Task: estimate the mBEEF result for Rb5K3S4 (Pm, #6).
Answer: me* 0.37 m0

Task: estimate the HSE06+D3(BJ) result for Bi4SSe3Te2 (R3m, #160).
Answer: me* 0.15 m0

Task: estimate the r2SCAN+D3(BJ) result for HgZnSi2P4 (I-4, #82) (remark: doubtful).
Answer: me* 0.31 m0

Task: estimate the r2SCAN result for NaBeAs (P-6m2, #187) (remark: doubtful).
Answer: me* 0.39 m0

Task: estimate the LDA result for Pb5GeSe6 (C2/m, #12) (remark: doubtful: the gap is so narrow that the bands may be inverted).
Answer: me* 0.11 m0

Q: What does r2SCAN give for Zn3SSeTe (Cm, #8)?
A: The me* is 0.14 m0.

Q: What does LDA give for TlInF2 (Imma, #74)?
A: The me* is 0.30 m0.

Task: estimate the optB86b-vdW result for NaCd2GaO4 (I-42m, #121).
Answer: me* 0.20 m0

Task: estimate the r2SCAN result for BaVBiO6 (P312).
Answer: me* 0.56 m0

Task: estimate the optPBE-vdW result for Rb2InGaS4 (P2/m, #10).
Answer: me* 0.23 m0

Q: What does BEEF-vdW give for MgGa2SeSTe2 (P1, #1)?
A: The me* is 0.20 m0.

Q: What does PBEsol give for Ba2SrTi3O9 (P3m1, #156)?
A: The me* is 0.81 m0.

Task: estimate the r2SCAN+D3(BJ) result for TiSi5C6 (P3m1).
Answer: me* 0.51 m0

Q: What does LDA give for Hf3S5Se (Cm) (remark: doubtful)?
A: The me* is 0.55 m0.

Task: estimate the r2SCAN result for Mg3HfTi2N6 (C2/m, #12) (remark: doubtful).
Answer: me* 0.44 m0

Q: What does r2SCAN give for Sr2In2Al2Te5Se3 (P1)?
A: The me* is 0.26 m0.

Q: What does r2SCAN+D3(BJ) give for MgCdZnSe3 (Cm, #8)?
A: The me* is 0.15 m0.

Task: estimate the r2SCAN result for CsRbAg2Te2 (P-3m1).
Answer: me* 0.11 m0

Task: estimate the PBEsol result for Ca2LaAgF8 (I4/mmm, #139).
Answer: me* 0.62 m0

Task: estimate the optB88-vdW result for BaN6 (Fddd, #70).
Answer: me* 0.84 m0

Task: estimate the rVV10 result for InSe3 (P1, #1).
Answer: me* 0.27 m0

Q: What does r2SCAN give for ScNiAs (F-43m, #216) (remark: doubtful)?
A: The me* is 1.01 m0.

Task: estimate the r2SCAN result for CaMg2NSb (P4/mmm, #123).
Answer: me* 0.10 m0

Task: estimate the SOGGA result for Sr3BAsO3 (P63/mmc).
Answer: me* 0.24 m0